DFT results

Calculations on A-site-ordered perovskite NdCu3Fe4O12 with r2SCAN+U yield a K0 of 209 GPa.